First-principles data

DFT (r2SCAN) predicts that tetragonal W2Re2Al3 in I4/mmm has an average volume per atom of 14.7 Å3/atom. r2SCAN+U gives cubic copper oxyselenite an average volume per atom of 12.8 Å3/atom.